First-principles data

We ran r²SCAN on ZnCdMg₂O₄ (space group P3m1) (P3m1 chemical order, 30% hetero-pairs) and found that its volume is 13 Å³ per atom.
We ran r²SCAN on Mg5SnO6 (space group Cmmm) (at 5 GPa) and found that its lattice constant a is 4.425 Å, its lattice constant b is 12.97 Å, its lattice constant c is 4.390 Å, its density is 4.433 g/cm³, its mean distance to the nearest neighbour is 2.087 Å and its mean distance from the Sn site to its 6 nearest neighbours is 2.255 Å.
We ran GGA-PBE on VTa₃S₁₀ (space group Pmm2) (pressurized to 3 GPa) and found that its lattice constant a is 4.572 Å, its lattice constant b is 8.725 Å, its lattice constant c is 7.496 Å, its density is 5.077 g/cm³, its mean distance to the nearest neighbour is 2.301 Å and its shortest distance from Ta to its first shell of neighbours is 2.246 Å.
We ran MACE-MPA-0+D3(BJ) (machine-learned potential) on Zr₃S₂Se₄ (space group C2/m) (remark: without LO-TO splitting) and found that its top optical phonon is 293 cm⁻¹.
When Ga2TeS (space group Fmmm) is calculated with SevenNet-0 (machine-learned potential), the volume is 27 Å³ per atom.
When Ti₂LaNaSe₆ (space group Amm2) is calculated with MACE-MPA-0 (machine-learned potential), the volume is 25 Å³ per atom.
We ran MACE-MPA-0 (machine-learned potential) on HfZr3O8 (space group P-4m2) and found that its volume is 12 Å³ per atom.
When rock-salt ScS (space group Fm-3m) (+1% biaxial strain in the (001) plane) is calculated with r²SCAN, the lowest optical phonon at the zone centre (negative if imaginary) is 295.7 cm⁻¹.